Computed values

Task: estimate the PBEsol at r2SCAN's lattice result for an Al_i center in wurtzite AlN (charge state -1, C1 symmetry) (remark: the structure may be metastable in r2SCAN; the structure changed as it relaxed).
Answer: length of the shortest Al–N bond at the defect center 1.839 Å